DFT results

HSE03 gives a sheet of Sn2Pt2SSe7 (Cm) (2 layers) (remark: doubtful) an electron affinity of 4.61 eV.
r²SCAN gives an As-on-Se substitution (As_Se) (site 1 of 2) in a sheet of In₂SSe₂ (1 out of 8) (remark: doubtful) an electron affinity of 5.14 eV.
WC gives the potassium dithiomolybdate(001) surface (C2/c, no. 15) (4.1 Å thick film) an electron affinity of 2.84 eV.
mTASK gives the ordered CdS₀.₆Se₀.₄(100) surface (Imm2, no. 44) (8.4 Å thick film) an electron affinity of 3.01 eV.